DFT results

[PBE0-D3(BJ)//ωB97X-D3(BJ)] gas-phase ion-pair formation e⁻ + Zr(MeCp)2Me(OMe) → Zr(MeCp)2(OMe)⁺ + CH3⁻ + e⁻ (remark: not checked against measurements): thermochemical threshold at 0 K = 7.89 eV
[r2SCAN-D4//ωB97X-D3(BJ)] the gas-phase ion-pair formation e⁻ + CH2FCH=CH2 → CH2FCCH2⁺ + H⁻ + e⁻, parent molecule: 3-fluoropropene (remark: not checked against measurements): thermochemical threshold at 0 K = 11.81 eV
[CCSD(T)//ωB97X-D3(BJ)] the gas-phase dissociative ionization e⁻ + SnCl(NMe2) → SnCl + NMe2⁺ + 2 e⁻ (remark: not checked against measurements; a ground state's spin is unsure; the ion is taken intact, though it has a lower isomer): thermochemical threshold at 0 K = 11.82 eV
[r2SCAN-D4//ωB97X-D3(BJ)] gas-phase ion-pair formation e⁻ + Zn(allyl)Me → Zn(allyl)⁺ + CH3⁻ + e⁻ (remark: not checked against measurements): thermochemical threshold at 0 K = 9.96 eV
[r2SCAN-D4//ωB97X-D3(BJ)] the gas-phase dissociative electron attachment e⁻ + GaMe2(NSi2H6) → GaMe2 + NSi2H6⁻ (remark: not checked against measurements): thermochemical threshold at 0 K = 1.20 eV
[ωB97M-V//ωB97X-D3(BJ)] the gas-phase dissociative electron attachment e⁻ + SBr → S⁻ + Br (remark: not checked against measurements): thermochemical threshold at 0 K = 0.37 eV
[B2GP-PLYP-D3(BJ)//ωB97X-D3(BJ)] gas-phase dissociative ionization e⁻ + Ru(allyl)Cl(CO)2 → RuCl(CO)2 + allyl⁺ + 2 e⁻ (remark: not checked against measurements): thermochemical threshold at 0 K = 10.49 eV
[r2SCAN-D4//ωB97X-D3(BJ)] dissociative attachment process e + YCl2(SH) → Cl⁻ + YCl(SH) in the gas phase (remark: not checked against measurements): thermochemical threshold at 0 K = 1.84 eV
[r2SCAN-D4//ωB97X-D3(BJ)] gas-phase dissociative ionization e⁻ + CF3COMe → CH3C(O)CF2⁺ + F + 2 e⁻, parent molecule: 1,1,1-trifluoroacetone: thermochemical threshold at 0 K = 13.58 eV
[B2GP-PLYP-D3(BJ)//ωB97X-D3(BJ)] the gas-phase dissociative ionization e⁻ + FeI(CO)4 → FeI(CO)3⁺ + CO + 2 e⁻ (remark: not checked against measurements; a ground state's spin is unsure): thermochemical threshold at 0 K = 9.91 eV
[ωB97M-V//ωB97X-D3(BJ)] gas-phase dissociative ionization e⁻ + IrMeCl2 → IrMeCl + Cl⁺ + 2 e⁻ (remark: not checked against measurements; a ground state's spin is unsure): thermochemical threshold at 0 K = 16.55 eV
[B2GP-PLYP-D3(BJ)//ωB97X-D3(BJ)] gas-phase dissociative electron attachment e⁻ + SiPh(OMe)3 → SiPh(OMe)2 + OCH3⁻ (remark: not checked against measurements): thermochemical threshold at 0 K = 3.75 eV
[PBE0-D3(BJ)//ωB97X-D3(BJ)] electron-attachment-induced CO loss from gas-phase FeF(CO) giving FeF⁻ (remark: not checked against measurements): thermochemical threshold at 0 K = 0.07 eV
[B2GP-PLYP-D3(BJ)//ωB97X-D3(BJ)] dissociative electron attachment to gas-phase C2H3Cl yielding CH2CCl⁻ + H, parent molecule: chloroethylene (remark: not checked against measurements): thermochemical threshold at 0 K = 2.91 eV
[CCSD(T)//ωB97X-D3(BJ)] the gas-phase dissociative ionization e⁻ + IrMe(CO)2 → Ir(CO)2 + CH3⁺ + 2 e⁻ (remark: not checked against measurements): thermochemical threshold at 0 K = 12.17 eV
[PBE0-D3(BJ)//ωB97X-D3(BJ)] gas-phase dissociative electron attachment e⁻ + Si(NH2)(OMe)2 → Si(NH2)(OMe)⁻ + OCH3 (remark: not checked against measurements): thermochemical threshold at 0 K = 3.13 eV